Calculated properties

[r²SCAN] zinc-blende GeSi: V/N = 21.3 A^3/atom
[r²SCAN] Ni2Pt3 (P-1): maximum local moment m_max = 1.05 μB, saturation magnetization = 0.49 T, magnitude of the spin polarization at the Fermi level = 58 %, energy of the lowest non-ferromagnetic order relative to the ferromagnetic state = 33 meV per magnetic atom
[r²SCAN] Sr5Ta4O15 (P-3c1): total magnetic moment per atom = 0.00 μB/atom
[r2SCAN+rVV10] MgCdSe2 (I-42d), (100) surface: E_surf = 0.73 J/m^2